Al3CoPt2 [P4/mmm], under uniaxial strain of +1.5% in the [110] direction, other dimensions fixed | HISS (remark: without LO-TO splitting) | highest phonon wavenumber at q = 0 (without LO–TO splitting) 399 cm^-1